Computed values

(0001) hexagonal Mn5Sn3 surface (P63/mcm, no. 193) / r²SCAN (remark: on (0001), next to Mn) / dissociative adsorption barrier of gas-phase H2 (r2SCAN): 0.275 eV / dissociation barrier of adsorbed H2 (r2SCAN): 0.37 eV / r²SCAN transition state energy for dissociative chemisorption of H2: 0.28 eV / r2SCAN dissociative adsorption energy of H2 (adjacent fragments): -0.23 eV
(20-1) monoclinic Ca3PdGe3 surface (C2/m, no. 12) / r²SCAN (remark: on (20−1), next to Ca and Pd) / dissociative adsorption barrier of gas-phase H2 (r2SCAN): 0.436 eV / dissociation barrier of adsorbed H2 (r2SCAN): 0.53 eV / r²SCAN transition state energy for dissociative chemisorption of H2: 0.44 eV / r2SCAN dissociative adsorption energy of H2 (adjacent fragments): 0.41 eV
(100) monoclinic Zr4Cu2In5 surface (C2/m, no. 12) / r²SCAN (remark: on (100), next to Zr) / dissociative adsorption barrier of gas-phase H2 (r2SCAN): 0.13 eV / dissociation barrier of adsorbed H2 (r2SCAN): 0.30 eV / r²SCAN transition state energy for dissociative chemisorption of H2: 0.13 eV
(10-10) hexagonal Zr5Sn3N surface (P63/mcm, no. 193) / the study of a molecule's splitting in DFT (r²SCAN, on a path from the gas that only a learned potential relaxed) (remark: on (10−10)) / dissociative adsorption barrier of gas-phase H2 (r2SCAN): 0 eV
(001) tetragonal Zr2SiAs3 surface (P-4m2, no. 115) / r²SCAN (remark: on (001), next to As) / dissociative adsorption barrier of gas-phase H2 (r2SCAN): 1.027 eV / r2SCAN dissociative adsorption energy of H2 (adjacent fragments): -0.43 eV / r²SCAN transition state energy for dissociative chemisorption of H2: 1.03 eV
(001) monoclinic Cu2HgSnSe3S surface (Cm, no. 8) / r²SCAN (remark: on the first side of (001), next to Cu and S) / dissociative adsorption barrier of gas-phase H2 (r2SCAN): 1.519 eV / r2SCAN dissociative adsorption energy of H2 (adjacent fragments): 1.41 eV / r²SCAN transition state energy for dissociative chemisorption of H2: 1.52 eV
(131) orthorhombic Nb5B6 surface (Cmmm, no. 65) / r²SCAN (remark: on (131), with the saddle 0.16 eV below the gas) / dissociative adsorption barrier of gas-phase H2 (r2SCAN): 0 eV
Nb3W5 (Im-3m), (110) surface / r²SCAN (remark: on the NbW3 side of (110), nearest to W) / dissociative adsorption barrier of gas-phase H2 (r2SCAN): 0.032 eV
(0001) rhombohedral Sc5N4 surface (R-3m, no. 166) / r²SCAN (remark: on (0001), nearest to Sc) / dissociative adsorption barrier of gas-phase H2 (r2SCAN): 0.159 eV / r²SCAN transition state energy for dissociative chemisorption of H2: 0.16 eV
(111) cubic Zr4Co7Ge6 surface (Im-3m, no. 229) / r²SCAN (remark: on the Co side of (111), with the saddle 0.31 eV below the gas) / dissociative adsorption barrier of gas-phase H2 (r2SCAN): 0 eV
BiIn3Te3 (Cm), (010) surface / r²SCAN (remark: on (010), next to In and Te) / dissociative adsorption barrier of gas-phase H2 (r2SCAN): 0.772 eV / r²SCAN transition state energy for dissociative chemisorption of H2: 0.77 eV / r2SCAN dissociative adsorption energy of H2 (adjacent fragments): 0.72 eV
Sc6CN2 (C2/m), (100) surface / the study of a molecule's splitting in DFT (r²SCAN, on a path from the gas that only a learned potential relaxed) (remark: on (100)) / dissociative adsorption barrier of gas-phase H2 (r2SCAN): 0 eV
(10-11) WC-type vanadium nitride surface / the study of a molecule's splitting in DFT (r²SCAN, on a path from the gas that only a learned potential relaxed) (remark: on the first side of (10−11)) / dissociative adsorption barrier of gas-phase H2 (r2SCAN): 0 eV
BaMg5Ag2 (Immm), (103) surface / r²SCAN (remark: on (103), next to Ba and Mg) / dissociative adsorption barrier of gas-phase H2 (r2SCAN): 0.403 eV / dissociation barrier of adsorbed H2 (r2SCAN): 0.46 eV / r²SCAN transition state energy for dissociative chemisorption of H2: 0.40 eV / r2SCAN dissociative adsorption energy of H2 (adjacent fragments): -0.62 eV
(001) monoclinic ScSbS3 surface (P21/m, no. 11) / r²SCAN (remark: on (001), next to S and Sb) / dissociative adsorption barrier of gas-phase H2 (r2SCAN): 1.668 eV / r2SCAN dissociative adsorption energy of H2 (adjacent fragments): 1.00 eV / r²SCAN transition state energy for dissociative chemisorption of H2: 1.67 eV
LaNiSn2 (Cmcm), (010) surface / r²SCAN (remark: on (010), next to La) / dissociative adsorption barrier of gas-phase H2 (r2SCAN): 0.223 eV / dissociation barrier of adsorbed H2 (r2SCAN): 0.39 eV / r²SCAN transition state energy for dissociative chemisorption of H2: 0.22 eV
eta2-CuAl (C2/m), (010) surface / r²SCAN (remark: on (010), nearest to Al and Cu) / dissociative adsorption barrier of gas-phase H2 (r2SCAN): 0.7 eV / r²SCAN transition state energy for dissociative chemisorption of H2: 0.70 eV
(114) tetragonal CuGa3As2Te2 surface (P-4m2, no. 115) / r²SCAN (remark: on (114), next to Ga and Te) / dissociative adsorption barrier of gas-phase H2 (r2SCAN): 0.864 eV / r²SCAN transition state energy for dissociative chemisorption of H2: 0.86 eV / r2SCAN dissociative adsorption energy of H2 (adjacent fragments): 0.42 eV
(110) orthorhombic Mg5In2 surface (Ibam, no. 72) / r²SCAN (remark: on (110), nearest to Mg) / dissociative adsorption barrier of gas-phase H2 (r2SCAN): 0.77 eV / r²SCAN transition state energy for dissociative chemisorption of H2: 0.77 eV
(001) orthorhombic U2NiC3 surface (Pnma, no. 62) / r²SCAN (remark: on (001), with the saddle 0.13 eV below the gas) / dissociative adsorption barrier of gas-phase H2 (r2SCAN): 0 eV
(150) orthorhombic SrMg4Ag surface (Cmcm, no. 63) / r²SCAN (remark: on (150), next to Mg and Sr) / dissociative adsorption barrier of gas-phase H2 (r2SCAN): 0.415 eV / dissociation barrier of adsorbed H2 (r2SCAN): 0.49 eV / r²SCAN transition state energy for dissociative chemisorption of H2: 0.42 eV / r2SCAN dissociative adsorption energy of H2 (adjacent fragments): -0.64 eV